MACE-MPA-0 (machine-learned potential) predicts that Ta2Si3C5 (space group P3m1) has a V/N of 12 Å³/atom.

GW (G0W0 from PBE) gives ScTaO4 (space group P-4m2) a theoretical electronic band gap of 4.0 eV.

r2SCAN predicts that ordered HgS0.5Se0.5 (space group R3m) has a Hill-averaged shear modulus GH of 13.52 GPa, a Hill-averaged Young's modulus of 37.38 GPa, an elastic stiffness c11 of 76.28 GPa, an elastic stiffness c12 of 43.28 GPa, an elastic stiffness c13 of 39.18 GPa and an elastic stiffness c33 of 82.66 GPa.

PBEsol gives ordered Cd0.75Zn0.25S (space group Pm) (+0.5% equibiaxial strain in (001)) a hole conductivity effective mass (directional harmonic mean) of 0.319 m_e, an energy difference ΔE with respect to the unstrained lattice of 0.279 meV atom⁻¹ and a mean in-plane stress σ∥ (positive = tensile) of 0.543 GPa.